Calculated properties

Calculations on a 5-layer stack of MoS2 in AbA BcB CbC BaB AbA stacking (stacking listed bottom to top, anions in uppercase) with HSE06 on r2SCAN+rVV10 geometries (remark: not checked against measurements) yield a CBM energy at the K point referenced to the top-surface vacuum level of -4.317 eV, a share of the CBM partial charge density in layer 1 from the bottom of 100 %, a share of the CBM partial charge density in layer 2 from the bottom of 0.00 %, a share of the CBM partial charge density in layer 3 from the bottom of 0.00 %, a share of the CBM partial charge density in layer 4 from the bottom of 0.00 % and a share of the CBM partial charge density in layer 5 from the bottom of 0.00 %. With rev-vdW-DF2 with spin-orbit coupling, we obtain for a 5-layer stack of WSe2 in AbA BcB CaC AcA CaC stacking (stacking listed bottom to top, anions in uppercase) (remark: not checked against measurements) an energy of the conduction band bottom at 0.56 of the Γ-to-K line with the top-side vacuum level set to zero of -4.142 eV, a share of the CBM partial charge density in layer 1 from the bottom of 28 %, a share of the CBM partial charge density in layer 2 from the bottom of 39 %, a share of the CBM partial charge density in layer 3 from the bottom of 24 %, a share of the CBM partial charge density in layer 4 from the bottom of 7 % and a share of the CBM partial charge density in layer 5 from the bottom of 2 %. Calculations on a 5-layer stack of BN in Ab Ca Ab Ca Ac stacking (stacking listed bottom to top, anions in uppercase) with rev-vdW-DF2 with spin-orbit coupling (remark: not checked against measurements) yield a CBM energy at the M point referenced to the top-surface vacuum level of -1.753 eV, a share of the CBM partial charge density in layer 1 from the bottom of 5 %, a share of the CBM partial charge density in layer 2 from the bottom of 16 %, a share of the CBM partial charge density in layer 3 from the bottom of 48 %, a share of the CBM partial charge density in layer 4 from the bottom of 24 % and a share of the CBM partial charge density in layer 5 from the bottom of 7 %. Calculations on 5-layer WS₂ with AbA BaB AbA BaB AbA stacking (stacking listed bottom to top, anions in uppercase) with HSE06 on r2SCAN+rVV10 geometries (remark: not checked against measurements) yield an energy of the conduction band bottom at 0.53 of the Γ-to-K line with the top-side vacuum level set to zero of -3.852 eV, a share of the CBM partial charge density in layer 1 from the bottom of 9 %, a share of the CBM partial charge density in layer 2 from the bottom of 25 %, a share of the CBM partial charge density in layer 3 from the bottom of 33 %, a share of the CBM partial charge density in layer 4 from the bottom of 25 % and a share of the CBM partial charge density in layer 5 from the bottom of 9 %.